Simulation summary

Ag₆Cu [No. 69] by r2SCAN → calculated band gap 0.00 eV
VWMoMn [No. 216], neutral Mo monovacancy (v_Mo), 32-atom cell, from the pure elements by LDA (remark: doubtful: it includes the strain energy of another functional's geometry) → formation energy 2.69 eV
VSn₃S₆Se₂ [No. 10] by PBEsol+DMFT → largest lasting moment of a d shell in the paramagnet 0.981 μB, largest instantaneous moment of a d shell 1.937 μB
LaMn₂Al₂C [No. 123], neutral Al antisite on the Mn site (AlMn), 24-atom cell, from the pure elements by r²SCAN+rVV10 (remark: doubtful) → formation energy 0.83 eV
TiAl3-type Pd₃In [No. 139], Cu substituting for In (CuIn), 1 in 8 by HSE03 → density of states within about 0.4 eV of the Fermi level 0.412 states/eV per atom
Lu₄Te₃S₂O₂ [No. 5] by mTASK → hole mass (harmonic mean over directions) 0.320 m_e
SrVP₂O₈ [No. 12] by HSE06 (remark: doubtful) → calculated widest gap near the Fermi level 2.811 eV
LiAgAl₂Se₄ [No. 121], Hg substituting for Ag (HgAg), 1 in 5 by HSE06 (remark: doubtful: it includes the strain energy of another functional's geometry) → substitution energy 1.66 eV
RhAuIn₄ [No. 123] by PBEsol → density of states within about 0.2 eV of the Fermi level 0.448 states/eV per atom
SrPuO₄ [No. 166], Ta substituting for Pu (TaPu), 1 in 4 by r2SCAN (remark: doubtful: the cell isn't fully relaxed) → density of states within about 0.4 eV of the Fermi level 0.032 states/eV per atom, spin polarisation near the Fermi level 93.04 %, net spin moment of the cell 5 μB, largest spin moment on one atom 2.572 μB
W₅Mo₄ [No. 139] by PBEsol → volume 15.5 Å³/atom
Sc₂ZnVO₆ [No. 1], F substituting for O (F_O) (site 3 of 6), 1 in 18 by r²SCAN+rVV10 → net spin moment of the cell 4 μB, largest spin moment on one atom 1.550 μB
Ti₂Ru₃Ga(101̄0) slab [No. 164], 11.1 Å film by r2SCAN → density of states within about 0.2 eV of the Fermi level 0.429 states/eV per atom
ScFeC₂ [No. 129], Ni substituting for Fe (NiFe), 1 in 8 by PBEsol+DMFT → largest lasting moment of a d shell in the paramagnet 0.738 μB, largest instantaneous moment of a d shell 1.853 μB
Zr₆C₅(1 1 0) slab [No. 12], 9.5 Å film by HSE06 → calculated band gap 0.00 eV
K2ScTlI6 [R3], Se substituting for I (site 2 of 2), 1 in 24 by PBEsol → net spin moment of the cell 1 μB, largest spin moment on one atom 0.366 μB
BiSb₅Se₆Te₃ [No. 8], isolated sheet, 2 layers by r²SCAN+D3(BJ) → calculated band gap 0.80 eV
Sc10Ga3As3 [P-62m] by HSE06 → elastic constant C44 66.11 GPa, Poisson's ratio (Hill average) 0.184
La₃Sb [No. 221] by r²SCAN+SOC → density of states within about 0.2 eV of the Fermi level 1.177 states/eV per atom, mean Fermi velocity 4.087 10⁵ m/s
PtAuGa₂(1 1 0) slab [No. 26], 9.3 Å film by r²SCAN+SOC → work function 4.32 eV
LiZnCl₃ [No. 12] by MACE-MPA-0+D3(BJ) (machine-learned potential) → formation energy -1.58 eV/atom
CaRuRhC₂ [No. 119], Pd substituting for Ru (PdRu), 1 in 5 by r²SCAN-L (remark: doubtful: it includes the strain energy of another functional's geometry) → substitution energy 0.64 eV
Zr₄O [No. 148], Cl substituting for O (ClO) (site 1 of 2), 1 in 6 by HSE06 → substitution energy 4.53 eV
elemental silicon (Si) [No. 11], (0 1 0) surface plane, 9.6 Å film, hydrogen-capped by N12-SX → ionization energy 5.32 eV
PtNiCu₂Al₆ [No. 156], neutral Cu monovacancy (VCu) (next to 8 Al and 3 Pt), 30-atom cell by LDA → density of states within about 0.4 eV of the Fermi level 0.217 states/eV per atom
Mn₄SnSb₃ [No. 187], neutral Sb monovacancy (VSb) (site 1 of 2), 32-atom cell by PBEsol → density of states within about 0.4 eV of the Fermi level 0.767 states/eV per atom, spin polarisation near the Fermi level -31.41 %, net spin moment of the cell 46.62 μB, largest spin moment on one atom 3.184 μB
Hf3TiS2Se6 [C2], sheet, 1 layer by rev-vdW-DF2 → electron affinity 5.43 eV
Nb₅W₄Al [No. 123], neutral W monovacancy (VW) (14-fold site), 40-atom cell, from the pure elements by r2SCAN → formation energy 2.83 eV
zincblende magnesium telluride, Zr substituting for Mg (ZrMg), 1 in 16 by TASK → net spin moment of the cell 1.99 μB, largest spin moment on one atom 1.345 μB
Sr₂Ag₄SnGe₃ [No. 115], neutral Ge antisite on the Ag site (GeAg) (site 3 of 3), 30-atom cell by r²SCAN+D3(BJ) → density of states within about 0.4 eV of the Fermi level 0.366 states/eV per atom
ScTi2Fe3 [P4/mmm], (101) surface, 11.2 Å film by r2SCAN (remark: doubtful) → density of states within about 0.2 eV of the Fermi level 0.708 states/eV per atom, spin polarisation near the Fermi level -38.01 %, largest spin moment on one atom 2.933 μB
In4GaPAs4 [Cm] by r²SCAN+rVV10 → volume 26.4 Å³/atom